First-principles data

DFT (LDA) predicts that wurtzite ZnO with Se on 2.08% of the anion sites (stress-free, Zn48O47Se cell, single domain) (remark: not checked against measurements) has a piezoelectric stress coefficient e33 of 1.31 C/m2, a piezoelectric stress coefficient e31 of -0.67 C/m2, a piezoelectric stress coefficient e15 of -0.52 C/m2 and a clamped-film piezoelectric coefficient e31,f of -1.34 C/m2.
DFT-r2SCAN predicts that polar orthorhombic (Pca21) HfO2 with Zr on 50% of the cation sites, with the dopants filling adjacent cation planes in turn, normal to the polar phase's c axis (stress-free, Hf16Zr16O64 cell, single domain, axis 1 the long one and 3 along the polarization as counted from fluorite) (remark: not checked against measurements) has a piezoelectric stress coefficient e33 of -1.37 C/m2, a piezoelectric stress coefficient e31 of -1.87 C/m2, a piezoelectric stress coefficient e32 of -1.65 C/m2, a piezoelectric stress coefficient e15 of -0.30 C/m2 and a piezoelectric stress coefficient e24 of 0.69 C/m2.
r2SCAN+rVV10 gives Mg/Zr co-substituted wurtzite-type AlN with cation fractions x_Mg = 12.5% and x_Zr = 12.5% and the dopants fully segregated to every second cation plane normal to [0001] (no external stress, supercell composition Al₃₆Mg₆Zr₆N₄₈, one polar domain) (remark: not checked against measurements) a piezoelectric stress coefficient e33 of 1.78 C/m2, a piezoelectric stress coefficient e31 of -0.61 C/m2, a piezoelectric stress coefficient e15 of -0.38 C/m2 and a clamped-film piezoelectric coefficient e31,f of -1.34 C/m2.
DFT (LDA) gives vacancy-compensated Al-doped Pca2₁ Hf₀.₅Zr₀.₅O₂, Al on 6.25% of cation sites and vacancies on 1.56% of O sites (ε_biax = +1%, (111) film, one Hf₁₅Zr₁₅Al₂O₆₃ SQS, monodomain, axes: 1 long, 3 along P (P = 0 in fluorite)) (remark: not checked against measurements) a piezoelectric stress coefficient e33 of -1.32 C/m2, a piezoelectric stress coefficient e31 of -1.29 C/m2, a piezoelectric stress coefficient e32 of -1.60 C/m2, a piezoelectric stress coefficient e15 of -0.22 C/m2 and a piezoelectric stress coefficient e24 of 1.01 C/m2.
DFT-PBEsol gives wurtzite AlN with Sb on 33.3% of the cation sites (stress-free, one quasi-random Al32Sb16N48 cell, single domain) (remark: not checked against measurements; the gap is narrow, which makes responses unsure; functionals disagree widely) a piezoelectric stress coefficient e33 of 1.18 C/m2.
DFT (LDA) predicts that o-HfO₂:Zr (Pca2₁, 25% of cations) with the dopants filling successive neighbouring cation planes stacked along [100] (fully relaxed Hf₂₄Zr₈O₆₄ supercell, single-domain, x_1 along the long axis and x_3 along P, with P referenced to fluorite) (remark: not checked against measurements) has a piezoelectric stress coefficient e33 of -1.55 C/m2, a piezoelectric stress coefficient e31 of -1.25 C/m2, a piezoelectric stress coefficient e32 of -1.45 C/m2, a piezoelectric stress coefficient e15 of -0.17 C/m2 and a piezoelectric stress coefficient e24 of 0.72 C/m2.
DFT (LDA) gives ZnO (wurtzite), Ca content 8.33% of cation sites ((0001) film, biaxial strain ε = -1%, one Zn₄₄Ca₄O₄₈ quasirandom cell, no domain walls) (remark: not checked against measurements) a piezoelectric stress coefficient e33 of 1.30 C/m2, a piezoelectric stress coefficient e31 of -0.73 C/m2, a piezoelectric stress coefficient e15 of -0.54 C/m2 and a clamped-film piezoelectric coefficient e31,f of -1.46 C/m2.
DFT-HSE06 gives polar o-ZrO₂ co-doped on the cation sublattice with Sc (3.12%) and V (3.12%) (fully relaxed, one Zr₃₀ScVO₆₄ special quasirandom structure (SQS), single-domain, x_1 along the long axis and x_3 along P, with P referenced to fluorite) (remark: not checked against measurements) a piezoelectric stress coefficient e33 of -1.51 C/m2, a piezoelectric stress coefficient e31 of -2.45 C/m2, a piezoelectric stress coefficient e32 of -1.88 C/m2, a piezoelectric stress coefficient e15 of -0.51 C/m2 and a piezoelectric stress coefficient e24 of 0.63 C/m2.
DFT-HSE06 predicts that Al₀.₆₇Sc₀.₃₃N (wurtzite), Y content 2.08% of cation sites (no applied stress, one SQS realization with cell contents Al₃₁Sc₁₆YN₄₈, uniformly poled (one domain)) (remark: not checked against measurements) has a piezoelectric stress coefficient e33 of 2.56 C/m2, a piezoelectric stress coefficient e31 of -0.72 C/m2, a piezoelectric stress coefficient e15 of -0.24 C/m2 and a clamped-film piezoelectric coefficient e31,f of -2.42 C/m2.
DFT-PBEsol gives Al₀.₆₇Sc₀.₃₃N (wurtzite), B content 12.5% of cation sites (no applied stress, one SQS realization with cell contents Al₂₆Sc₁₆B₆N₄₈, uniformly poled (one domain)) (remark: not checked against measurements) a piezoelectric stress coefficient e33 of 2.58 C/m2, a piezoelectric stress coefficient e31 of -0.77 C/m2, a piezoelectric stress coefficient e15 of -0.24 C/m2 and a clamped-film piezoelectric coefficient e31,f of -2.76 C/m2.
DFT (LDA) gives AlN (wurtzite), In content 16.7% of cation sites ((0001) film, biaxial strain ε = +3%, one Al₄₀In₈N₄₈ quasirandom cell, no domain walls) (remark: not checked against measurements) a piezoelectric stress coefficient e33 of 2.06 C/m2, a piezoelectric stress coefficient e31 of -0.49 C/m2, a piezoelectric stress coefficient e15 of -0.21 C/m2 and a clamped-film piezoelectric coefficient e31,f of -1.27 C/m2.
DFT (LDA) gives wurtzite ZnO with 25% Li and 25% B on the cation sublattice (no applied stress, one SQS realization with cell contents Zn₂₄Li₁₂B₁₂O₄₈, uniformly poled (one domain)) (remark: not checked against measurements) a piezoelectric stress coefficient e33 of 0.71 C/m2, a piezoelectric stress coefficient e31 of -0.78 C/m2, a piezoelectric stress coefficient e15 of -0.39 C/m2 and a clamped-film piezoelectric coefficient e31,f of -1.15 C/m2.
DFT-PBEsol predicts that wurtzite GaN with 4.17% Li and 8.33% Ti on the cation sublattice (no applied stress, one SQS realization with cell contents Ga₄₂Ti₄Li₂N₄₈, uniformly poled (one domain)) (remark: not checked against measurements) has a piezoelectric stress coefficient e33 of 0.81 C/m2, a piezoelectric stress coefficient e31 of -0.39 C/m2, a piezoelectric stress coefficient e15 of -0.25 C/m2 and a clamped-film piezoelectric coefficient e31,f of -0.63 C/m2.
DFT (LDA) predicts that wurtzite AlN with 8.33% Ca and 8.33% Hf on the cation sublattice ((0001) film, biaxial strain ε = -2%, one Al₄₀Ca₄Hf₄N₄₈ quasirandom cell, no domain walls) (remark: not checked against measurements) has a piezoelectric stress coefficient e33 of 1.41 C/m2, a piezoelectric stress coefficient e31 of -0.77 C/m2, a piezoelectric stress coefficient e15 of -0.54 C/m2 and a clamped-film piezoelectric coefficient e31,f of -1.32 C/m2.
DFT-HSE06 predicts that wurtzite Al0.75Sc0.25N with Mg on 2.08% of the cation sites and Zr on 2.08% of the cation sites (stress-free, one quasi-random Al34Sc12ZrMgN48 cell, single domain) (remark: not checked against measurements) has a piezoelectric stress coefficient e33 of 2.28 C/m2, a piezoelectric stress coefficient e31 of -0.70 C/m2, a piezoelectric stress coefficient e15 of -0.27 C/m2 and a clamped-film piezoelectric coefficient e31,f of -1.93 C/m2.
r2SCAN+rVV10 predicts that w-GaN with Mg at 12.5% of the metal sites and charge-balancing vacancies at 4.17% of the N sites (no applied stress, one SQS realization with cell contents Ga₄₂Mg₆N₄₆, uniformly poled (one domain)) (remark: not checked against measurements) has a piezoelectric stress coefficient e33 of 1.04 C/m2, a piezoelectric stress coefficient e31 of -0.50 C/m2, a piezoelectric stress coefficient e15 of -0.34 C/m2 and a clamped-film piezoelectric coefficient e31,f of -0.80 C/m2.
r2SCAN+rVV10 gives wurtzite AlN with Zn on 12.5% of the cation sites and Hf on 12.5% of the cation sites (stress-free, one quasi-random Al36Zn6Hf6N48 cell, single domain) (remark: not checked against measurements) a piezoelectric stress coefficient e33 of 2.20 C/m2, a piezoelectric stress coefficient e31 of -0.75 C/m2, a piezoelectric stress coefficient e15 of -0.28 C/m2 and a clamped-film piezoelectric coefficient e31,f of -1.74 C/m2.
r2SCAN+rVV10 gives Ce-doped o-ZrO₂ (Pca2₁) at 12.5% of the cation sites, with the dopants layered in successive adjacent cation planes perpendicular to b (fully relaxed Zr₂₈Ce₄O₆₄ supercell, single-domain, x_1 along the long axis and x_3 along P, with P referenced to fluorite) (remark: not checked against measurements) a piezoelectric stress coefficient e33 of -2.02 C/m2, a piezoelectric stress coefficient e31 of -1.41 C/m2, a piezoelectric stress coefficient e32 of -1.75 C/m2, a piezoelectric stress coefficient e15 of -0.17 C/m2 and a piezoelectric stress coefficient e24 of 0.75 C/m2.
r2SCAN+rVV10 predicts that polar orthorhombic (Pca21) ZrO2 with La on 6.25% of the cation sites and Nb on 6.25% of the cation sites ((001) film at +2% biaxial strain, one quasi-random Zr28La2Nb2O64 cell, single domain, axis 1 the long one and 3 along the polarization as counted from fluorite) (remark: not checked against measurements) has a piezoelectric stress coefficient e33 of -2.68 C/m2, a piezoelectric stress coefficient e31 of -3.97 C/m2, a piezoelectric stress coefficient e32 of -2.57 C/m2, a piezoelectric stress coefficient e15 of -0.65 C/m2 and a piezoelectric stress coefficient e24 of 0.57 C/m2.
r2SCAN+rVV10 predicts that vacancy-compensated Al-doped Pca2₁ HfO₂, Al on 6.25% of cation sites and vacancies on 1.56% of O sites (fully relaxed, one Hf₃₀Al₂O₆₃ special quasirandom structure (SQS), single-domain, x_1 along the long axis and x_3 along P, with P referenced to fluorite) (remark: not checked against measurements) has a piezoelectric stress coefficient e33 of -1.47 C/m2, a piezoelectric stress coefficient e31 of -1.97 C/m2, a piezoelectric stress coefficient e32 of -1.64 C/m2, a piezoelectric stress coefficient e15 of -0.38 C/m2 and a piezoelectric stress coefficient e24 of 0.84 C/m2.
r2SCAN+rVV10 gives wurtzite Al0.67Sc0.33N with Ga on 8.33% of the cation sites ((0001) film at +3% biaxial strain, one quasi-random Al28Sc16Ga4N48 cell, single domain) (remark: not checked against measurements) a piezoelectric stress coefficient e33 of 3.62 C/m2, a piezoelectric stress coefficient e31 of -0.68 C/m2, a piezoelectric stress coefficient e15 of -0.07 C/m2 and a clamped-film piezoelectric coefficient e31,f of -3.85 C/m2.
DFT-HSE06 gives wurtzite AlN with 16.7% Li and 16.7% Ta on the cation sublattice (no applied stress, one SQS realization with cell contents Al₃₂Li₈Ta₈N₄₈, uniformly poled (one domain)) (remark: not checked against measurements; functionals disagree widely) a piezoelectric stress coefficient e33 of 3.54 C/m2.
DFT-r2SCAN gives wurtzite AlN with Zn on 16.7% of the cation sites and Ti on 16.7% of the cation sites ((0001) film at -1% biaxial strain, one quasi-random Al32Zn8Ti8N48 cell, single domain) (remark: not checked against measurements) a piezoelectric stress coefficient e33 of 1.27 C/m2, a piezoelectric stress coefficient e31 of -0.58 C/m2, a piezoelectric stress coefficient e15 of -0.28 C/m2 and a clamped-film piezoelectric coefficient e31,f of -1.06 C/m2.
DFT (LDA) predicts that polar orthorhombic (Pca21) ZrO2 with uncompensated vacancies on 3.12% of the O sites (stress-free, Zr32O62 cell, single domain, axis 1 the long one and 3 along the polarization as counted from fluorite) (remark: not checked against measurements) has a piezoelectric stress coefficient e33 of -2.17 C/m2, a piezoelectric stress coefficient e31 of -1.10 C/m2, a piezoelectric stress coefficient e32 of -1.66 C/m2, a piezoelectric stress coefficient e15 of -0.18 C/m2 and a piezoelectric stress coefficient e24 of 0.75 C/m2.
DFT-HSE06 predicts that vacancy-compensated Sm-doped Pca2₁ Hf₀.₅Zr₀.₅O₂, Sm on 6.25% of cation sites and vacancies on 1.56% of O sites (fully relaxed, one Hf₁₅Zr₁₅Sm₂O₆₃ special quasirandom structure (SQS), single-domain, x_1 along the long axis and x_3 along P, with P referenced to fluorite) (remark: not checked against measurements) has a piezoelectric stress coefficient e33 of -1.32 C/m2, a piezoelectric stress coefficient e31 of -1.73 C/m2, a piezoelectric stress coefficient e32 of -1.57 C/m2, a piezoelectric stress coefficient e15 of -0.30 C/m2 and a piezoelectric stress coefficient e24 of 0.55 C/m2.
DFT-r2SCAN gives w-AlN with 6.25% Zr and 2.08% compensating vacancies on the cation sublattice ((0001) film, biaxial strain ε = +1%, one Al₄₄Zr₃N₄₈ quasirandom cell, no domain walls) (remark: not checked against measurements) a piezoelectric stress coefficient e33 of 2.21 C/m2, a piezoelectric stress coefficient e31 of -0.53 C/m2, a piezoelectric stress coefficient e15 of -0.20 C/m2 and a clamped-film piezoelectric coefficient e31,f of -1.34 C/m2.
DFT-PBEsol gives wurtzite AlN with Ca on 8.33% of the cation sites and Zr on 8.33% of the cation sites ((0001) film at -1% biaxial strain, one quasi-random Al40Ca4Zr4N48 cell, single domain) (remark: not checked against measurements) a piezoelectric stress coefficient e33 of 1.59 C/m2, a piezoelectric stress coefficient e31 of -0.73 C/m2, a piezoelectric stress coefficient e15 of -0.45 C/m2 and a clamped-film piezoelectric coefficient e31,f of -1.38 C/m2.
DFT (LDA) gives vacancy-compensated Sc-doped Pca2₁ ZrO₂, Sc on 6.25% of cation sites and vacancies on 1.56% of O sites (ε_biax = +2%, (111) film, one Zr₃₀Sc₂O₆₃ SQS, monodomain, axes: 1 long, 3 along P (P = 0 in fluorite)) (remark: not checked against measurements) a piezoelectric stress coefficient e33 of -1.31 C/m2, a piezoelectric stress coefficient e31 of -1.33 C/m2, a piezoelectric stress coefficient e32 of -1.70 C/m2, a piezoelectric stress coefficient e15 of -0.17 C/m2 and a piezoelectric stress coefficient e24 of 0.91 C/m2.
r2SCAN+rVV10 predicts that polar orthorhombic (Pca21) Hf0.5Zr0.5O2 with Lu on 6.25% of the cation sites and compensating vacancies on 1.56% of the O sites ((001) film at -2% biaxial strain, one quasi-random Hf15Zr15Lu2O63 cell, single domain, axis 1 the long one and 3 along the polarization as counted from fluorite) (remark: not checked against measurements) has a piezoelectric stress coefficient e33 of -0.79 C/m2, a piezoelectric stress coefficient e31 of -0.55 C/m2, a piezoelectric stress coefficient e32 of -1.62 C/m2, a piezoelectric stress coefficient e15 of 0.02 C/m2 and a piezoelectric stress coefficient e24 of 0.79 C/m2.
DFT-PBEsol gives polar o-HfO₂ with 6.25% of the cations replaced by Ti (ε_biax = -3%, (111) film, one Hf₃₀Ti₂O₆₄ SQS, monodomain, axes: 1 long, 3 along P (P = 0 in fluorite)) (remark: not checked against measurements) a piezoelectric stress coefficient e33 of -1.95 C/m2, a piezoelectric stress coefficient e31 of -1.20 C/m2, a piezoelectric stress coefficient e32 of -1.70 C/m2, a piezoelectric stress coefficient e15 of -0.16 C/m2 and a piezoelectric stress coefficient e24 of 0.84 C/m2.
DFT (LDA) predicts that vacancy-compensated Er-doped Pca2₁ Hf₀.₅Zr₀.₅O₂, Er on 18.8% of cation sites and vacancies on 4.69% of O sites (fully relaxed, one Hf₁₃Zr₁₃Er₆O₆₁ special quasirandom structure (SQS), single-domain, x_1 along the long axis and x_3 along P, with P referenced to fluorite) (remark: not checked against measurements; the polar phase is strongly distorted; a more distorted form of the stress-free polar phase is lower; functionals disagree widely) has a piezoelectric stress coefficient e33 of 0.25 C/m2.
DFT (LDA) predicts that polar o-Hf₀.₅Zr₀.₅O₂ co-doped on the cation sublattice with Sc (3.12%) and P (3.12%) (fully relaxed, one Hf₁₅Zr₁₅ScPO₆₄ special quasirandom structure (SQS), single-domain, x_1 along the long axis and x_3 along P, with P referenced to fluorite) (remark: not checked against measurements) has a piezoelectric stress coefficient e33 of -1.44 C/m2, a piezoelectric stress coefficient e31 of -1.33 C/m2, a piezoelectric stress coefficient e32 of -1.50 C/m2, a piezoelectric stress coefficient e15 of -0.13 C/m2 and a piezoelectric stress coefficient e24 of 0.72 C/m2.